compound & case & functional & theoretical E_g [eV] \\
\hline
CaLa₂Te₃ & film, in (101̄0) orientation,, ≈12-Å-thick layer, film plane {211} in the underlying cubic frame & HISS & 0.00 \\